1. Sc<sub>2</sub>AlN<sub>3</sub> (I4/mmm, No. 139), uniaxial [001] strain of +3%: revPBE volume 11 Å³ per atom
2. ZrO2 (P42/nmc), at 7.5 GPa: DFT-PBEsol lowest optical phonon at the zone centre (negative if imaginary) 147.2 cm⁻¹, mean lattice thermal conductivity at 300 K 9.193 W/(m K), lattice thermal conductivity across the c axis at 300 K 10.22 W/(m K), lattice thermal conductivity along the c axis at 300 K 7.134 W/(m K), mean lattice thermal conductivity at 300 K with a single isotope of each element 9.248 W/(m K) [measured: ZrO2 (P42/nmc) at ambient pressure: thermal conductivity 2.3 W/(m K) (TZP ceramic); ZrO2 (tetragonal, P42/nmc) at ambient pressure: thermal conductivity 3 W/(m K) (ceramic, yttria-stabilised (Y-TZP))]
3. CoSn (Pm-3m, No. 221): DFT-PBEsol (remark: doubtful) mean Fermi velocity 2.393 10⁵ m/s
4. Heusler LiPd2Ge (Fm-3m): DFT (LDA) volume 13 Å³ per atom
5. AlB2-type YB<sub>2</sub>, (10-10) in-plane biaxial strain of +0.75%: DFT-PBEsol lowest optical phonon at the zone centre (negative if imaginary) 348.0 cm⁻¹, electron-phonon coupling constant λ 0.386, electrons' mean free path at 300 K 9.698 nm
6. IrCuAl<sub>2</sub> (P4/mmm, No. 123): DFT-PBEsol energy of formation -0.6 eV per atom
7. PtCuAl<sub>4</sub> (I422, No. 97): EAM (force field) volume 16 Å³ per atom
8. 6H-SiC (P63mc), +1.6% biaxial strain in the (11-20) plane: GFN1-xTB (tight binding) energy relative to the unstrained cell 8.009 meV/atom, mean in-plane stress, positive in tension 6.977 GPa
9. ScGaN<sub>2</sub> (R-3m, No. 166), (0001) in-plane biaxial strain of +0.5%: DFT-PBEsol strain normal to the (0001) plane -0.240 %
10. defect chalcopyrite ZnGa<sub>2</sub>S<sub>4</sub> (I-4, No. 82): DFT-PBEsol elastic constant C13 37.11 GPa, elastic constant C33 77.66 GPa, elastic constant C44 42.61 GPa, Poisson's ratio (Hill average) 0.239, longitudinal speed of sound in a polycrystal 4.790 km/s, transverse speed of sound in a polycrystal 2.807 km/s
11. TaMo<sub>2</sub> (Fmmm, No. 69): rev-vdW-DF2 density of states within about 0.2 eV of the Fermi level 0.516 states/eV per atom, mean Fermi velocity 7.731 10⁵ m/s
12. tetragonal YC<sub>2</sub>, under 6 GPa pressure: DFT-PBE density of states within about 0.2 eV of the Fermi level 0.251 states/eV per atom, mean Fermi velocity 9.506 10⁵ m/s